Computed values

Compound, Symmetry, Theory, Remark, Formation energy [eV per atom]
Nb2Ti3C5, C2/m, SevenNet-l3i5 (machine-learned potential), -, -0.78
Au4As4Se3S, "P1, no. 1", SevenNet-l3i5 (machine-learned potential), doubtful: it includes the strain energy of another functional's geometry, -0.03
Cs2TlH3F6, "C2/m, no. 12", GGA-PBEsol, -, -2.11
Hf4ON4, "I4/m, no. 87", GGA-PBEsol, -, -2.16
Au3Sn2Sb2, "C2/m, no. 12", BLYP, doubtful: it includes the strain energy of another functional's geometry, 0.01
GaAlBSb3, "Cm, no. 8", r²SCAN, -, 0.06
SrRuGa, P4/nmm, MS1, doubtful: it includes the strain energy of another functional's geometry, -0.26
Sr2Mg2SiSn, P21/m, PET-OMAD-S (machine-learned potential), -, -0.51
Sr3Zr2PbO9, "P-3m1, no. 164", SCAN, -, -3.05
CaAg2S2, "P-3m1, no. 164", r²SCAN+SOC, doubtful: it includes the strain energy of another functional's geometry, -1.05
Ra2TeH2, "I4/mmm, no. 139", HSE06, -, -1.04
Sc6PtCu5, Cmmm, PET-OMat-S (machine-learned potential), -, -0.45